Simulation summary

Formula & Space group & Functional & Remark & Result \\
\hline
zincospiroffite (Zn2Te3O8) & - & perturbation theory (r²SCAN) & - & ε_∞ (AMSET input) 4.1 \\
Co3Be2B & Cmcm & r²SCAN & - & bulk modulus B_0 209 GPa \\
Ti2MoAu & P4/mmm & the Boltzmann equation for a metal (r²SCAN, scaled by Ziman's formula, with PBEsol's spin-orbit correction) & - & electron-phonon resistivity at 77 K in the Ziman approximation 5.76 μΩ cm \\
MgPd4 & I4/m & r²SCAN & - & total magnetic moment per atom 0.00 μ_B/atom \\
Tm4S3 & R-3m & r²SCAN & - & resistivity ρ at 300 K 61.9 μΩ cm \\
ordered ScMg0.5Hg0.5(111) surface & Fm-3m & r²SCAN+rVV10 & perhaps lowered by a distortion & specific surface energy 1.41 J m⁻² \\
MnSn2O6 & P42/mnm & HSE06 & - & theoretical min. direct gap 2.97 eV; theoretical electronic band gap E_g with SOC included 2.47 eV \\
Gd2SnI2 & R-3m & r²SCAN+rVV10 & - & total magnetic moment per atom 0.00 μ_B/atom \\